First-principles data

formula	case	method	remark	result
InGaZnO4 quenched into the amorphous state at 270 K ps⁻¹	O atom (neighbours Zn at 1.98 Å (which has 4 O), Zn at 1.98 Å (5 O), In at 2.08 Å (4 O), Zn at 2.19 Å (4 O); 3.14 Å from the defect) at an O vacancy holding one H (charge -1; as H on metal; the missing O was bonded to 2 In and 1 Ga; nearest metals Ga at 1.6 Å, In at 2.1 Å, In at 2.7 Å, Ga at 3.5 Å and Ga at 3.6 Å)	HSE06 ΔSCF on r2SCAN geometries	not checked against measurements; a learned potential made the glass; it may ionize in a larger cell; metals trap two of the electrons, and in HSE06 such forms are almost never as stable as charge +1; without the cell's charged background, about 0.2 eV higher per unit of positive charge	ΔE_B(O 1s) with respect to the pristine-film O average -0.41 eV
gas-phase reaction Sc(Me-amd)Cp2 → ScCp2 + Me-amd	Me-amd: N,N'-dimethylacetamidinate	RPBE//PBE0-D3(BJ)	not checked against measurements	molar reaction enthalpy at 298 K 343.6 kJ/mol
Ru(0001) with an adatom	reaction Ru(HCOO)2* → Ru(HCOO)2(g) at the added Ru atom (originally bonded to 3 Ru), 1.57 nm² cell	RPBE//r2SCAN+rVV10	not checked against measurements; its electronic state is in doubt	E_des(etch product) 2.71 eV
elementary step CH3C(CH2)NH* + * → CH3C(CH2)N* + H* on Cu(111)	-	harmonic transition-state theory on rev-vdW-DF2	this method missed its lab check on barriers	log₁₀ of the forward rate constant k_f (s⁻¹) at 200 °C -2.9; log₁₀ of the forward rate constant k_f (s⁻¹) at 300 °C -0.1; log₁₀ of the forward rate constant k_f (s⁻¹) at 400 °C 1.8; log10 of the reverse rate constant in s⁻¹ at 300 °C, per site at unit coverages 4.2
aqueous cleavage of the Si-N bond of Si(OSi(OH)3)(OH)2-NHSiH3 (a cluster model of nitride with silica on it) by HF2⁻	microsolvated by 3 extra waters, 1 mol/L etchant, associative route	PBE0-D3(BJ)/SMD//B3LYP-D4	this method missed its lab check	Gibbs free energy of the product complex relative to the separated reactants at 25 °C -45.9 kJ/mol
bare Mo(110) surface	F atom (bonded to 3 Mo of the surface; one of 2 alike) of reacted F2 (split into 2 × F (on Mo)), adsorbed at an areal density of 0.89/nm²	r2SCAN ΔSCF on r2SCAN+rVV10 geometries	not checked against measurements; other products may be lower	F 1s BE shift vs. F bound to F in F2(g), with the adsorbate-free surface's work function added -7.45 eV; initial-state F 1s CLS vs F bonded to F in F2(g), with the adsorbate-free surface work function Φ added -2.45 eV; core-hole screening component of the F 1s XPS shift relative to F-bonded F in gaseous F2 after adding the work function of the surface without the adsorbate -5.00 eV
reaction SiH3Cl(g) → 3/4 Si(s) + 1/4 SiCl4(g) + 3/2 H2(g)	-	optB88-vdW//rev-vdW-DF2	not checked against measurements	reaction energy (electronic) -0.17 eV; Gibbs free energy of reaction at 200 °C and 1 bar partial pressure of each gas -0.50 eV; Gibbs free energy of reaction at 300 °C and 1 bar partial pressure of each gas -0.56 eV; Gibbs free energy of reaction at 400 °C and 1 bar partial pressure of each gas -0.62 eV
OH-terminated m-HfO2(-111) (terminal OH: 2.3 nm⁻², bridging OH: 2.3 nm⁻²)	Cl atom (in Cl5Si2; bonded to Si; Cl-Si 2.17 Å) of reacted Si2Cl6 (split into Cl5Si2 (on Hf and O) and Cl (on Hf)), adsorbed at an areal density of 0.76/nm²	PBEsol ΔSCF on r2SCAN+rVV10 geometries	its lab check passed, but had no case like this; other products may be lower	E_B(Cl 2p3/2) (adsorbate-free surface E_vac = 0, calibrated to one experimental line) 203.37 eV